Computed values

When a w-Al0.67Sc0.33N(0001) capacitor with SrO-terminated SrIrO3(001) electrodes under short-circuit boundary conditions (8 cation planes thick, ordered alloy with zigzag chains of the rarer cation, cubic perovskite SrIrO3 strained to fit the film, single domain, polarity named as it started, at the interface that the polarization points away from) is calculated with r2SCAN+rVV10 (remark: not checked against measurements; the electrode is strained by up to 5.1%; the film didn't stay uniform, so its phase and any polarization are only the starting ones; an electrode reconstructed; an interface reacted; the film reconstructed here), the N_contacts/A for N(film)–Sr(electrode) is 7.2 per nm², the minimum d(N–Sr) across the interface (film N, electrode Sr) is 2.82 Å, the mean contact distance between the film's nitrogen and the electrode's strontium atoms is 2.98 Å, the N_contacts/A for Al(film)–Sr(electrode) is 12.1 per nm², the minimum d(Al–Sr) across the interface (film Al, electrode Sr) is 3.27 Å and the mean contact distance between the film's aluminum and the electrode's strontium atoms is 3.50 Å.